DFT results

| crystal | space group | system | method | remark | result |
|---|---|---|---|---|---|
| nickel interstitial in amorphous AlN | - | mean over cells' lowest sites | DFT (r2SCAN) | not checked against measurements; a learned potential made the glass; charge or spin leaves the guest in some cells | transition level above valence band (0/-1) 2.37 eV |
| rhombohedral LaAlO₃ | R-3c, No. 167 | Mo on the Al site | r2SCAN with HSE06 band edges | less sure for a partly filled d or f shell; r2SCAN misplaces the host's 4f levels; the host's gap may be too narrow | transition level above valence band (0/-1) 5.18 eV; transition level below conduction band (0/-1) 0.14 eV |
| rhombohedral Bi₂Se₃ | - | Be on the Bi site | DD-RSH-CAM | spin-orbit coupling matters here, and is left out; a charge may not be stable; this method missed its lab check | transition level above valence band (+1/-1) 0.04 eV; transition level below conduction band (+1/-1) 0.71 eV |
| w-AlN | - | complex of Ti on the Al site and Zr on the Al site, in its lowest form at each charge | DD-r2SCAN | the spin is unsure; not checked against measurements | transition level above valence band (0/-1) 5.29 eV; pressure coefficient of the transition level's height above the valence band (0/-1) 6 meV/GPa; pressure coefficient of the transition level's depth below the conduction band (0/-1) 37 meV/GPa |
| Si2N2O | Cmc21 | F on O's site next to F on O's site, in its lowest form at each charge | DD-r2SCAN | the pair may not be bound; its two charges lie on unlike sites or axes; not checked against measurements | transition level above valence band (0/-2) 5.45 eV; pressure coefficient of the transition level's height above the valence band (0/-2) -10 meV/GPa; pressure coefficient of the transition level's depth below the conduction band (0/-2) 73 meV/GPa |
| zincblende CdTe | - | Re on the Cd site, net spin 0 μB at charge +1 and 1 μB at charge 0, in a metastable form at charge 0 | DD-r2SCAN | a lower electronic state was found | transition level above valence band (+1/0) 1.37 eV; transition level below conduction band (+1/0) 0.43 eV |
| ordered In₀.₂₅Al₀.₇₅P | P-43m, No. 215 | K on the In site, an ordered alloy | r2SCAN with HSE06 band edges | the host's gap may be too narrow | transition level above valence band (+1/0) 0.67 eV; transition level below conduction band (+1/0) 1.74 eV |
| InGaZnO₄ | P2/m, No. 10 | complex of Sn on the Ga site and a Ga-site vacancy, with its cations ordered, net spin 1 μB at charge -1 and 0 μB at charge -2 | HISS | one charge is never the lowest (negative U); this method missed its lab check | transition level above valence band (-1/-2) 1.85 eV; transition level below conduction band (-1/-2) 2.19 eV |